compound & symmetry & system & experimental value & theory & remark & result \\
\hline
CdGaTe2I & Cm & - & - & r2SCAN+rVV10 & - & G 13 GPa; tensile modulus 32 GPa \\
cubic Ti$_{2}$VGa & Fm$\bar{3}$m & (110) surface & - & r²SCAN & - & surface formation energy 1.9 J/m² \\
monoclinic LaMg$_{3}$N$_{3}$ & C2/m & - & - & r²SCAN & - & density 4.29 g/cm^3; energy relative to competing phases 36 meV/atom; cohesive energy of the solid 4.41 eV per atom \\
ScB3S6 & Pa-3 & - & - & r2SCAN+rVV10 & - & calculated bandgap 2.0 eV \\
monoclinic NbWS$_{4}$ & Pm & - & - & r2SCAN+rVV10 & - & atomic volume 19 Å³/atom \\
Cu3GaO6 & C2/m & - & - & r²SCAN & - & site magnetic moment (max.) 0.99 Bohr magnetons; net magnetization 0.00 T; lowest energy among non-FM spin configurations, referenced to FM -19 meV per magnetic atom \\
monoclinic Ba$_{3}$IrO$_{6}$ & C2/m & - & - & r²SCAN & - & net magnetic moment μ 0.0 Bohr magnetons per atom \\
monoclinic Mg$_{3}$Fe$_{13}$V$_{8}$O$_{32}$ & C2/m & - & - & r²SCAN & - & density 4.89 g/cm^3; energy relative to competing phases -12 meV/atom; cohesive energy of the solid 5.63 eV per atom \\
orthorhombic LaTh$_{2}$Mn$_{3}$C$_{6}$ & Amm2 & - & - & r²SCAN & - & bulk modulus 146 GPa \\
MgPdCu & P4mm & - & - & r²SCAN & - & ΔH$_{f}$ -0.4 eV per atom \\
Zr(CO3)2 & P21/c & - & - & r2SCAN+rVV10 & - & density 3.20 g/cm^3; energy relative to competing phases 22 meV/atom; cohesive energy of the solid 6.45 eV per atom \\
triclinic ZnCoB$_{2}$O$_{5}$ & P$\bar{1}$ & - & - & r2SCAN+U & - & site magnetic moment (max.) 2.58 Bohr magnetons; net magnetization 0.00 T; lowest energy among non-FM spin configurations, referenced to FM -1 meV per magnetic atom \\
monoclinic Sc$_{6}$Ge & C2/m & - & - & r²SCAN & - & ΔH$_{f}$ -0.3 eV per atom \\
monoclinic Mg$_{3}$VN$_{2}$Se$_{2}$ & P2$_{1}$/m & - & - & r2SCAN+rVV10 & - & density 4.17 g/cm^3; energy relative to competing phases 142 meV/atom; cohesive energy of the solid 4.40 eV per atom; density of states at the Fermi energy 0.17 per eV per atom \\
hexagonal Lu$_{2}$CuFeO$_{5}$ & P$\bar{6}$m2 & - & - & r2SCAN+U & - & bulk modulus 160 GPa \\
monoclinic Ba$_{4}$CuN$_{3}$ & P2/m & - & - & r²SCAN & - & atomic volume 27 Å³/atom \\
monoclinic YCo$_{3}$Ti$_{2}$N$_{4}$ & C2/m & - & - & r²SCAN & - & density 6.20 g/cm^3; energy relative to competing phases 122 meV/atom; cohesive energy of the solid 5.76 eV per atom; density of states at the Fermi energy 0.30 per eV per atom \\
orthorhombic MnSc$_{2}$S$_{4}$ & Imma & - & MnSc2S4 (spinel, Fd-3m): density 3.03 g/cm³ (X-ray density, X-ray diffraction) & r²SCAN & - & density 2.99 g/cm^3; energy relative to competing phases 127 meV/atom; cohesive energy of the solid 5.08 eV per atom \\
monoclinic Cu$_{2}$NiF$_{8}$ & P2$_{1}$ & - & - & r2SCAN+U & - & atomic volume 11 Å³/atom \\
Ti3Ru2Ir3Si2O20 & Cmm2 & - & - & r2SCAN+U & - & density 7.22 g/cm^3; energy relative to competing phases 66 meV/atom; density of states at the Fermi energy 0.18 per eV per atom \\
tetragonal TiTa$_{2}$Fe$_{4}$IrSn$_{3}$ & I$\bar{4}$m2 & - & - & PBEsol & - & net magnetic moment μ 0.0 Bohr magnetons per atom \\
orthorhombic CoAl$_{4}$ & Cmmm & - & - & r²SCAN & - & net magnetic moment μ 0.0 Bohr magnetons per atom \\
LaBiRuO5 & P21/c & - & - & r2SCAN+rVV10 & the magnetic order is undecided & net magnetic moment μ 0.2 Bohr magnetons per atom \\
AgMnF₆ & P-1, No. 2 & - & - & r2SCAN+U, by a search for non-collinear orders & - & total magnetic moment allowing for noncollinear order 2.00 μB per formula unit \\